{"formula": "NTe", "sg": "Cmcm", "xc": "rev-vdW-DF2", "volume per atom [Å^3/atom]": 19.1}
{"formula": "ordered NiZr0.625Ti0.375", "sg": "I4/mmm", "xc": "r2SCAN", "volume per atom [Å^3/atom]": 15.2}